Fe2Co3Cu3 (P4mm, No. 99), +1.2% biaxial strain in the (001) plane
functional: PBE
net magnetic moment μ: 1.27 μB per atom